Simulation summary

compound	system	theory	remark	result
the aqueous cleavage of the Si-H bond of Si(OSiH3)3-H (a cluster model of silicon's native oxide) by HF2⁻ with NH4⁺	3 further explicit waters, etchant at 1 mol/L, its parts already together, associative path	ωB97M-V/SMD//B3LYP-D4	this method missed its lab check	ΔE_el(separated reactants → reactant complex) -27.5 kJ mol⁻¹; TS1 electronic energy relative to the free reactants (Si-F bond forms) -22.3 kJ mol⁻¹; electronic energy of INT (adduct) relative to infinitely separated reactants -38.9 kJ mol⁻¹; electronic energy of the second transition state relative to the separated reactants (Si-F forms, Si-H breaks and H transfer) 17.3 kJ/mol; ΔE_el(separated reactants → product complex) -136.9 kJ mol⁻¹
aqueous oxidation of the Si-H bond of Si(OSiH3)3-H (a cluster model of silicon's native oxide) by HO2⁻	reactants plus 3 explicit H2O, etchant conc. 1 M, multistep oxidative route	ωB97M-V/SMD//B3LYP-D4	this method missed its lab check	ΔE_el(separated reactants → reactant complex) -32.1 kJ mol⁻¹; TS1 electronic energy relative to the free reactants (Si-O bond forms) -32.0 kJ mol⁻¹; electronic energy of INT (adduct) relative to infinitely separated reactants -75.6 kJ mol⁻¹; ΔE_el(separated reactants → product complex) -525.0 kJ mol⁻¹
H3O⁺-assisted cleavage of the Ge–N bond in Ge(OH)3-NH2 (a model cluster for the oxidized germanium nitride surface) by HF in water	microsolvated by 3 additional H2O, c(preassociated etchant) = 1 mol/L, associative path	ωB97M-V/SMD//B3LYP-D4	this method missed its lab check	ΔE_el(separated reactants → reactant complex) -92.4 kJ mol⁻¹; E_elec rel. to isolated reactants (TS1, Ge-F formation/H transfer) -85.3 kJ mol⁻¹; electronic energy of INT (adduct) relative to infinitely separated reactants -138.9 kJ mol⁻¹; electronic energy of TS2 (Ge-N bond cleavage) relative to the separated reactants -75.9 kJ mol⁻¹; ΔE_el(separated reactants → product complex) -144.8 kJ mol⁻¹
the aqueous cleavage of the Si-O bond of Si(CH3)3-OH (a cluster model of a low-k organosilicate) by HF2⁻	3 further explicit waters, etchant at 1 mol/L, direct path with no adduct	ωB97M-V/SMD//B3LYP-D4	this method missed its lab check	ΔE_el(separated reactants → reactant complex) -34.1 kJ mol⁻¹; electronic energy of the transition state relative to the separated reactants (Si-F forms, Si-O breaks and H transfer) 25.4 kJ/mol; ΔE_el(separated reactants → product complex) -39.7 kJ mol⁻¹
aqueous-phase hydrolysis of the Si-O linkage by water in the SiF3-OSi(OH)F2 cluster representing SiO2	associative mechanism, in pure water, 3 extra water molecules treated explicitly	ωB97M-V/SMD//B3LYP-D4	this method missed its lab check	ΔE_el(separated reactants → reactant complex) -39.2 kJ mol⁻¹; electronic energy of the first intermediate (adduct) relative to the separated reactants -66.0 kJ mol⁻¹; electronic energy of TS2 (H transfer) relative to the separated reactants -59.0 kJ mol⁻¹; INT2 (adduct) electronic energy relative to infinitely separated reactants -73.7 kJ mol⁻¹; ΔE‡_elec (separated reactants → TS3, Si–O bond rupture with H transfer) -38.2 kJ mol⁻¹; ΔE_el(separated reactants → product complex) -53.7 kJ mol⁻¹
the aqueous cleavage of the Ga-P bond of Ga(OH)2(H2O)-PH2 (a cluster model of GaP) by HF	no further explicit waters, etchant at 1 mol/L, a path on which the metal first binds the new group	ωB97M-V/SMD//B3LYP-D4	this method missed its lab check; includes the metal's uptake of water; the metal may hold too few waters	ΔE_el(separated reactants → reactant complex) -53.9 kJ mol⁻¹; E_elec rel. to isolated reactants (TS1, Ga-F formation/H transfer) -20.8 kJ mol⁻¹; ΔE_el(INT1, bond intact, new non-aqua ligand on the metal) vs. separated reactants -85.0 kJ mol⁻¹; electronic energy of the transition state involving 2 hydrogen transfers (TS2) referenced to the infinitely separated reactants 9.1 kJ mol⁻¹; ΔE_el of INT2 vs. separated reactants (scissile bond intact, new non-aqua ligand on the metal) -54.9 kJ mol⁻¹; relative electronic energy of TS3 (Ga-P scission, separated reactants set to zero) -34.4 kJ mol⁻¹
HF2⁻-mediated Si–Si scission of SiH(GeH3)(SiH3)-SiH3 (a cluster representing SiGe) in aqueous medium	3 extra explicit H2O, [etchant] = 1 M, associative pathway	ωB97M-V/SMD//B3LYP-D4	this method missed its lab check	ΔE_el(separated reactants → reactant complex) -24.8 kJ mol⁻¹; TS1 electronic energy relative to the free reactants (Si-F bond forms) 4.5 kJ mol⁻¹; electronic energy of INT (adduct) relative to infinitely separated reactants -1.7 kJ mol⁻¹; electronic energy of the second transition state relative to the separated reactants (Si-Si breaks and 2 H transfers) 79.7 kJ/mol; ΔE_el(separated reactants → product complex) -105.2 kJ mol⁻¹
aqueous cleavage of the Si-O bond of SiH(OSiH3)2-OSiH3 (a cluster model of hydrogen silsesquioxane) by acid hydrolysis with H3O⁺	3 extra explicit H2O, [etchant] = 1 M, associative pathway	ωB97M-V/SMD//B3LYP-D4	this method missed its lab check; probably too high, as the hydronium must stay beside the bond	ΔE_el(separated reactants → reactant complex) -25.6 kJ mol⁻¹; E_elec rel. to isolated reactants (TS1, Si-O formation/H transfer) 19.8 kJ mol⁻¹; electronic energy of the first intermediate (adduct) relative to the separated reactants 12.8 kJ mol⁻¹; INT2 (adduct) electronic energy relative to infinitely separated reactants 12.9 kJ mol⁻¹; electronic energy of the second transition state (Si–O bond breaking with hydrogen transfer) with respect to the isolated reactants 24.2 kJ mol⁻¹; ΔE_el(separated reactants → product complex) -12.5 kJ mol⁻¹
cleavage of the Si–Si bond in the Si cluster model Si(OH)3-SiH3 by HF in water	1 further explicit water, etchant at 1 mol/L, associative path	ωB97M-V/SMD//B3LYP-D4	this method missed its lab check	ΔE_el(separated reactants → reactant complex) -24.7 kJ mol⁻¹; electronic energy of TS1 (Si–F bond formation and 2 H transfers) relative to the separated reactants 19.7 kJ mol⁻¹; electronic energy of INT (adduct) relative to infinitely separated reactants -35.9 kJ mol⁻¹; electronic energy of the second transition state relative to the separated reactants (Si-Si breaks and H transfer) 55.0 kJ/mol; ΔE_el(separated reactants → product complex) -155.7 kJ mol⁻¹
aqueous In-O scission with H3PO4 as the etching species (In(OH)2(H2O)-OIn(OH)2(H2O) cluster for In2O3)	extra explicit waters: 3, etchant: 1 M, path: new group binds to the metal first	ωB97M-V/SMD//B3LYP-D4	this method missed its lab check; includes the metal's uptake of water; the metal may hold too few waters; forms with a further bridge, which can be much lower, were left out	ΔE_el(separated reactants → reactant complex) -168.7 kJ mol⁻¹; TS1 electronic energy relative to the free reactants (In-O bond forms) -153.3 kJ mol⁻¹; ΔE_el(INT1, bond intact, new non-aqua ligand on the metal) vs. separated reactants -163.5 kJ mol⁻¹; electronic energy of TS2 (H transfer) relative to the separated reactants -167.5 kJ mol⁻¹; ΔE_el of INT2 vs. separated reactants (scissile bond intact, new non-aqua ligand on the metal) -190.8 kJ mol⁻¹; ΔE‡_elec (separated reactants → TS3, In–O bond formation) -175.7 kJ mol⁻¹
cleavage of the Si–Si bond in the Si cluster model Si(SiH3)F2-SiH3 by HF in water	3 extra explicit H2O, [etchant] = 1 M, associative pathway	ωB97M-V/SMD//B3LYP-D4	this method missed its lab check	ΔE_el(separated reactants → reactant complex) -32.4 kJ mol⁻¹; E_elec rel. to isolated reactants (TS1, Si-F formation/H transfer) -25.1 kJ mol⁻¹; electronic energy of INT (adduct) relative to infinitely separated reactants -42.4 kJ mol⁻¹; electronic energy of the second transition state relative to the separated reactants (Si-Si breaks and 2 H transfers) 26.2 kJ/mol; ΔE_el(separated reactants → product complex) -153.3 kJ mol⁻¹
reaction of the In2O3 model cluster In(OH)2(H2O)-OIn(OH)2(H2O) with two molecules of HF in water that breaks the In–O bond	reactants plus 3 explicit H2O, preformed etchant complex conc. 1 M, incoming group attaches to the metal first	ωB97M-V/SMD//B3LYP-D4	this method missed its lab check; includes the metal's uptake of water; the metal may hold too few waters; forms with a further bridge, which can be much lower, were left out	ΔE_el(separated reactants → reactant complex) -164.1 kJ mol⁻¹; E_elec rel. to isolated reactants (TS1, In-F formation/H transfer) -135.9 kJ mol⁻¹; electronic energy ΔE of the intact-bond intermediate with a new non-aqua ligand on the metal, measured from the isolated reactants -202.2 kJ mol⁻¹; electronic energy of TS2 (In-O bond cleavage) relative to the separated reactants -152.8 kJ mol⁻¹; ΔE_el(separated reactants → product complex) -170.2 kJ mol⁻¹
aqueous cleavage of the Si-Si bond of Si(OSiH3)3-SiH3 (a cluster model of silicon under its native oxide) by F⁻	3 extra explicit H2O, [etchant] = 1 M, associative pathway	ωB97M-V/SMD//B3LYP-D4	this method missed its lab check	ΔE_el(separated reactants → reactant complex) -28.8 kJ mol⁻¹; TS1 electronic energy relative to the free reactants (Si-F bond forms) -41.8 kJ mol⁻¹; electronic energy of the first intermediate (adduct) relative to the separated reactants -57.6 kJ mol⁻¹; electronic energy of TS2 (Si–Si bond cleavage) relative to separated reactants 7.7 kJ mol⁻¹; ΔE_elec of INT2 (bond broken, new group on the center) vs. separated reactants -27.3 kJ mol⁻¹; electronic energy of TS3 (H transfer) relative to the separated reactants 11.2 kJ mol⁻¹
oxidation by aqueous H2O2 of the Si-Si bond at a (100)-like Si(OH)2-Si edge site of the H-terminated Si10 cage model of silicon	reactants plus 3 explicit H2O, etchant conc. 1 M, multistep oxidative route	ωB97M-V/SMD//B3LYP-D4	this method missed its lab check	ΔE_el(separated reactants → reactant complex) -44.8 kJ mol⁻¹; E_elec rel. to isolated reactants (TS1, Si-O formation/H transfer) 7.5 kJ mol⁻¹; electronic energy of INT (adduct) relative to infinitely separated reactants 3.4 kJ mol⁻¹; electronic energy of the second transition state relative to the separated reactants (Si-O forms, Si-Si breaks, O-O breaks and 2 H transfers) 23.3 kJ/mol; ΔE_el(separated reactants → product complex) -567.1 kJ mol⁻¹
the aqueous cleavage of the Si-N bond of Si(NH2)2F-NHSiH3 (a cluster model of silicon nitride) by HF2⁻	6 further explicit waters, etchant at 1 mol/L, associative path	ωB97M-V/SMD//B3LYP-D4	this method missed its lab check	ΔE_el(separated reactants → reactant complex) -36.2 kJ mol⁻¹; TS1 electronic energy relative to the free reactants (Si-F bond forms) -24.7 kJ mol⁻¹; electronic energy of the first intermediate (adduct) relative to the separated reactants -109.9 kJ mol⁻¹; electronic energy of the transition state involving 2 hydrogen transfers (TS2) referenced to the infinitely separated reactants -45.2 kJ mol⁻¹; INT2 (adduct) electronic energy relative to infinitely separated reactants -49.8 kJ mol⁻¹; electronic energy of TS3 (H transfer) relative to the separated reactants -39.5 kJ mol⁻¹
aqueous Zr-O scission with HCl as the etching species (Zr(OH)3-OZr(OH)3 cluster for ZrO2)	reactants plus 3 explicit H2O, preformed etchant complex conc. 1 M, incoming group attaches to the metal first	ωB97M-V/SMD//B3LYP-D4	this method missed its lab check; includes the metal's uptake of water; the metal may hold too few waters; forms with a further bridge, which can be much lower, were left out	ΔE_el(separated reactants → reactant complex) -178.9 kJ mol⁻¹; TS1 electronic energy relative to the free reactants (Zr-Cl bond forms) -160.6 kJ mol⁻¹; electronic energy ΔE of the intact-bond intermediate with a new non-aqua ligand on the metal, measured from the isolated reactants -188.7 kJ mol⁻¹; electronic energy of TS2 (Zr-O bond cleavage) relative to the separated reactants -137.3 kJ mol⁻¹; ΔE_el(separated reactants → product complex) -148.5 kJ mol⁻¹
aqueous cleavage of the Ge-O bond of Ge(GeH3)3-OH (a cluster model of germanium) by HF2⁻	3 extra explicit H2O, [etchant] = 1 M, associative pathway	ωB97M-V/SMD//B3LYP-D4	this method missed its lab check	ΔE_el(separated reactants → reactant complex) -38.8 kJ mol⁻¹; electronic energy of TS1 (Ge–F bond formation and 2 H transfers) relative to the separated reactants 8.6 kJ mol⁻¹; electronic energy of the first intermediate (adduct) relative to the separated reactants -42.7 kJ mol⁻¹; electronic energy of TS2 (H transfer) relative to the separated reactants -11.8 kJ mol⁻¹; INT2 (adduct) electronic energy relative to infinitely separated reactants -21.4 kJ mol⁻¹; electronic energy of the third transition state relative to the separated reactants (Ge-O breaks and 2 H transfers) 3.6 kJ/mol
aqueous cleavage of the Sn-O bond of Sn(OH)3-OSn(OH)2CH3 (a cluster model of a tin-oxo resist) by acid hydrolysis with H3O⁺	hydrolysis reaction, 3 additional explicit waters, etchant concentration 1 mol/L	ωB97M-V/SMD//B3LYP-D4	this method missed its lab check; includes the metal's uptake of water; the metal may hold too few waters; forms with a further bridge, which can be much lower, were left out	ΔE_el(separated reactants → reactant complex) -148.6 kJ mol⁻¹; relative electronic energy of the Sn–O cleavage transition state (separated reactants as zero) -86.1 kJ mol⁻¹; ΔE_el(separated reactants → product complex) -122.9 kJ mol⁻¹
Si-O bond-breaking step in wet etching of low-k SiCOH (modeled by the Si(CH3)3-OSiH3 cluster) by aqueous HF2⁻	3 extra explicit H2O, [etchant] = 1 M, associative pathway	ωB97M-V/SMD//B3LYP-D4	this method missed its lab check	ΔE_el(separated reactants → reactant complex) -30.2 kJ mol⁻¹; TS1 electronic energy relative to the free reactants (Si-F bond forms) 25.9 kJ mol⁻¹; electronic energy of INT (adduct) relative to infinitely separated reactants 17.1 kJ mol⁻¹; electronic energy of the second transition state (Si–O bond breaking with hydrogen transfer) with respect to the isolated reactants 26.3 kJ mol⁻¹; ΔE_el(separated reactants → product complex) -31.6 kJ mol⁻¹
aqueous cleavage of the Si-O bond of Si(CH3)3-OSi(OH)3 (a cluster model of a silylated oxide or low-k film) by HF with H3O⁺	direct mechanism with no adduct intermediate, 3 additional explicit waters, preformed etchant complex at 1 mol/L	ωB97M-V/SMD//B3LYP-D4	this method missed its lab check	ΔE_el(separated reactants → reactant complex) -45.7 kJ mol⁻¹; electronic energy of the transition state relative to the separated reactants (Si-F forms, Si-O breaks and 3 H transfers) 22.5 kJ/mol; ΔE_el(separated reactants → product complex) -61.5 kJ mol⁻¹
aqueous oxidation of the Si-H bond of Si(BH3⁻)(SiH3)(OH)-H (a cluster model of silicon with boron) by H2O2	single-step oxidation in 1 M etchant, 3 extra water molecules treated explicitly	ωB97M-V/SMD//B3LYP-D4	this method missed its lab check	ΔE_el(separated reactants → reactant complex) -36.2 kJ mol⁻¹; ΔE_el(separated reactants → product complex) -481.7 kJ mol⁻¹
aqueous-phase Zn–O bond scission by HF in the Zn(OH)(H2O)2–OZn(OH)(H2O)2 cluster model of In-, Ga-, Zn- or Sn-based oxides (IGZO, ITO, etc.)	extra explicit waters: 3, etchant: 1 M, path: new group binds to the metal first	ωB97M-V/SMD//B3LYP-D4	this method missed its lab check; includes the metal's uptake of water; the metal may hold too few waters; forms with a further bridge, which can be much lower, were left out	ΔE_el(separated reactants → reactant complex) -106.8 kJ mol⁻¹; TS1 electronic energy relative to the free reactants (Zn-F bond forms) -86.8 kJ mol⁻¹; electronic energy ΔE of the intact-bond intermediate with a new non-aqua ligand on the metal, measured from the isolated reactants -110.4 kJ mol⁻¹; electronic energy of TS2 (Zn-O bond cleavage) relative to the separated reactants -76.6 kJ mol⁻¹; ΔE_el(separated reactants → product complex) -91.3 kJ mol⁻¹
oxidative attack of H2O2 on the Ge–Si bond of the Ge(SiH3)(OH)2–SiH3 cluster model of SiGe in water	reactants plus 2 explicit H2O, etchant conc. 1 M, multistep oxidative route	ωB97M-V/SMD//B3LYP-D4	this method missed its lab check	ΔE_el(separated reactants → reactant complex) -42.5 kJ mol⁻¹; electronic energy of TS1 (Si–O bond formation and 2 H transfers) relative to the separated reactants 27.4 kJ mol⁻¹; electronic energy of the first intermediate relative to the separated reactants (with the bond whole) 26.5 kJ/mol; electronic energy of TS2 (H transfer) relative to the separated reactants 27.1 kJ mol⁻¹; electronic energy of the second intermediate relative to the separated reactants (with the bond whole) 18.7 kJ/mol; electronic energy of the third transition state relative to the separated reactants (Ge-O forms, Ge-Si breaks, O-O breaks and 3 H transfers) 34.4 kJ/mol
Al–O bond-breaking reaction between the Al silicate model cluster [Al(OH)3-OSi(OH)3]⁻ and HF2⁻ in aqueous medium	extra explicit waters: 3, etchant: 1 M, path: new group binds to the metal first	ωB97M-V/SMD//B3LYP-D4	this method missed its lab check; continuum solvation is poor at so high a charge; includes the metal's uptake of water; the metal may hold too few waters; forms with a further bridge, which can be much lower, were left out	ΔE_el(separated reactants → reactant complex) -80.1 kJ mol⁻¹; TS1 electronic energy relative to the free reactants (Al-F bond forms) -63.6 kJ mol⁻¹; ΔE_el(INT1, bond intact, new non-aqua ligand on the metal) vs. separated reactants -115.4 kJ mol⁻¹; electronic energy of TS2 (Al–F bond formation) relative to separated reactants -86.2 kJ mol⁻¹; ΔE_el of INT2 vs. separated reactants (scissile bond intact, new non-aqua ligand on the metal) -116.3 kJ mol⁻¹; relative electronic energy of TS3 (Al-O scission, separated reactants set to zero) -61.9 kJ mol⁻¹